KSbIF3 (P-1) by DFT-r2SCAN → mean electron mass 1.20 m_e
PbSn$_{2}$GeBr$_{8}$ (P2/m, no. 10) by r2SCAN+rVV10 → hole mass (at 15° from [10−1]) 0.48 m_e, hole mass (at 17° from [101]) 0.78 m_e, hole mass (along b) 1.1 m_e
titanium nickel phosphide TiNi$_{2}$P$_{2}$ (P-3m1, no. 164) by DFT-r2SCAN → absorption of a small sphere in water (400 to 700 nm) 15 μm²/μm³, absorption of a small sphere in water (700 to 1350 nm) 7.0 μm²/μm³
copper mercury indium sulfide CuHg$_{2}$InS$_{4}$ (Pmn2$_{1}$, no. 31) by HSE06 + SOC → mean electron mass 0.10 m_e
Ti$_{3}$TeI$_{4}$Br$_{3}$ (P3m1, no. 156) by r2SCAN+U+rVV10 shifted to the HSE06 gap → calculated onset above band gap 0.24 eV, onset of direct absorption at 10 per μm 2.69 eV, direct absorption at 589 nm 0.00 per μm, efficiency of an ideal solar cell 0.5 μm thick by direct absorption 16.2 %
β-barium orthotitanate by DFT-r2SCAN → field gradient Vzz (Ti) 2.17 ×10²¹ V/m², field gradient's asymmetry (Ti) 0.37, quadrupole coupling size (Ti) 13.0 MHz, highest NQR line (Ti) 2.74 MHz
hafnium iron silicide Hf$_{6}$FeSi$_{2}$ (P-62m, no. 189) by DFT-r2SCAN → log moment slope with log volume 4.90, hydrostatic bulk modulus 118 GPa
intermetallic Fe$_{2}$Ni$_{8}$Cu (C2/m, no. 12) by DFT-r2SCAN → resistivity times mean free path along worst axis 10.7 ×10⁻¹⁶ Ω m², spin polarisation of current 80 %
K$_{2}$BaSiTe$_{4}$ (I-42m, no. 121) by r2SCAN+rVV10 → calculated band gap 1.4 eV
cesium copper rhodium fluoride CsCuRhF$_{6}$ (Imma, no. 74) by r2SCAN shifted to the HSE06 gap → onset of direct absorption at 1 per μm 3.70 eV, calculated onset above band gap 0.45 eV, onset of direct absorption at 10 per μm 3.80 eV, direct absorption at 589 nm 0.00 per μm, efficiency of an ideal solar cell 0.5 μm thick by direct absorption 0.6 %
intermetallic Rh$_{3}$Zn$_{2}$Ga (Cmmm, no. 65) by DFT-r2SCAN → states at the Fermi level per eV per atom of its element (Rh 4d) 0.48, states at the Fermi level per eV per atom of its element (Zn 3d) 0.016, states at the Fermi level per eV per atom of its element (Ga 4s) 0.028, states at the Fermi level per eV per atom of its element (Ga 4p) 0.15
CuIBr (P21/c) by r2SCAN+U+rVV10 → field gradient Vzz (Cu) 2.53 ×10²¹ V/m², field gradient's asymmetry (Cu) 0.88, quadrupole coupling size (Cu) 13.4 MHz, highest NQR line (Cu) 7.54 MHz, field gradient Vzz (I) 92.4 ×10²¹ V/m², field gradient's asymmetry (I) 0.45
intermetallic Cr$_{6}$Rh$_{5}$Pt (Immm, no. 71) by DFT-r2SCAN → largest spin moment within a sphere 2.94 μB
intermetallic FeNi$_{2}$Pt$_{8}$ (C2/m, no. 12) by DFT-r2SCAN → energy of formation -0.2 eV/atom
calcium gold fluoride CaAu$_{2}$F$_{12}$ (P-4m2, no. 115) by r2SCAN+rVV10 → mean Bader charge (Ca) 1.74 e, mean Bader charge (Au) 2.18 e, mean Bader charge (F) -0.51 e
Ba$_{3}$Fe$_{3}$TaSi$_{2}$O$_{14}$ (P321, no. 150) by r2SCAN+U → electrons per atom (filled shells, Ba 5p) 5.9, band centre from the valence band top (filled shells, Ba 5p) -10.21 eV, electrons per atom (filled shells, Fe 3d) 5.7, band centre from the valence band top (filled shells, Fe 3d) -5.16 eV, electrons per atom (filled shells, Ta 5d) 2.3, band centre from the valence band top (filled shells, Ta 5d) -3.44 eV